Computed values

We ran scalar-relativistic r²SCAN on an isolated pair of neutral Ti and Ag atoms (lowest electronic state found) and found that its ε_HOMO(R = 2 Å) is -3.63 eV, its ε_HOMO(R = 2.2 Å) is -3.63 eV and its ε_HOMO(R = 2.4 Å) is -3.67 eV.
When H(i) in tetragonal Hf1 O4 Si1 in I41/amd (charge +1, C1 symmetry, local vibrational mode: the 2nd highest of 4, a bend or wag of H across its bond to O) is calculated with HSE06 at r²SCAN's lattice, the harmonic frequency is 1262 cm⁻¹.
We ran HSE06 (partly with r²SCAN force constants) + T-matrix and Boltzmann transport on Ca on Ge's site in diamond-cubic Ge in Fd-3m (charge -2, Ca relaxed off the site, like an interstitial beside a vacancy, no free-carrier scattering, 1e20 defects/cm³) (remark: the same calculation in r2SCAN missed its lab check on dopants that give free carriers; from a small supercell, whose images affect the defect strongly) and found that its lattice thermal conductivity κ_L at 200 K is 34.2 W/m-K, its lattice thermal conductivity κ_L at 400 K is 21.5 W/m-K and its lattice thermal conductivity κ_L at 600 K is 16.2 W/m-K.
When an O atom (bonded to 2 Si at 1.61 to 1.68 Å with an angle of 134°; 3.3 Å from the defect's centre; 0.8 Å into the amorphous SiO2 from the interface) at a Si dangling bond (backed by three Si) (charge -1; 0.6 Å into the Si from the interface) in a stack of (001)Si/SiO2 structure (model no. 3) is calculated with HSE06 (remark: one small model of the interface), the q_IAO(O) in the ground state is -0.90 e.